At the HSE06+D3(BJ) level, AsSCl (space group P3m1) shows a C13 of 11.61 GPa, a C33 of 36.10 GPa, a C44 of 11.12 GPa and a Hill-averaged Poisson ratio of 0.272.
According to PBEsol, Ba4Au2AsP (space group P2/m) has a GH of 14.26 GPa, a Young's modulus (Voigt–Reuss–Hill average) of 36.74 GPa, a Hill-averaged Poisson ratio of 0.288, a polycrystalline P-wave velocity of 2.789 km s⁻¹ and a transverse sound velocity vt of the polycrystalline aggregate of 1.521 km s⁻¹.
According to PBEsol, Be₃CdZn₃Se₇ (space group R3m, no. 160) (remark: without LO-TO splitting) has a highest-frequency Γ mode without LO–TO splitting of 547 cm-1.
According to PBEsol, K2TlGaSe6 (space group Cm) (remark: without LO-TO splitting) has a highest-frequency Γ mode without LO–TO splitting of 196 cm-1.
According to LDA, Ni6SnSb (space group P-6m2) has an enthalpy of formation of -0.2 eV/atom.
According to PBEsol, Ag₄Zn₂Ge (space group Cmmm, no. 65) has a K0 of 96 GPa.
According to MACE-MPA-0 (machine-learned potential), InSbSe₂ (space group P4/mmm, no. 123) has a K0 of 41 GPa.
According to PET-MAD-S 1.6 (machine-learned potential), MgSc3Ir2 (space group P4/mmm) has a C44 of 54.85 GPa, a Hill-averaged Poisson ratio of 0.309, a polycrystalline P-wave velocity of 3.836 km s⁻¹, a transverse sound velocity vt of the polycrystalline aggregate of 2.018 km s⁻¹ and a Debye temperature ΘD from the average sound velocity of 250.6 K.
According to vdW-DF-cx, AuBrCl (space group P2₁/m, no. 11) has an electronic DOS in a window of about ±0.2 eV centered on the Fermi energy of 0.737 states/eV per atom.
According to PBEsol, PbCd₃S₄ (space group Cm, no. 8) has an electron effective mass m* of 0.37 m₀.
According to ωB97X, K4SSe (space group R-3m) has a theoretical E_gap of 7.2 eV.
At the r2SCAN+D3(BJ) level, Pt₂Cu₃ (space group R3̄m, no. 166) (+1.2% biaxial strain in the (0001) plane) shows a volume of 13 Å3/atom.